## OsNa3H7 in No. 136
DFT (r2SCAN) results
hole mass (in the ab plane): 13 m_e
hole mass (along c): 31 m_e

## AuCsBr6 in No. 2
r²SCAN+rVV10 results
hole mass (at 12° from b): 1.4 m_e
hole mass (at 22° from [101]): 3.7 m_e
hole mass (at 26° from [10−1]): 6.4 m_e

## MnTeO3 in No. 62
r²SCAN+U results
hole mass (along b): 2.2 m_e
hole mass (along a): 2.7 m_e
hole mass (along c): 3.4 m_e

## Ti6O13H2 in No. 12
DFT (r2SCAN) results
hole mass (at 20° from [10−1]): 9.4 m_e
hole mass (along b): 13 m_e
hole mass (at 6° from [101]): 19 m_e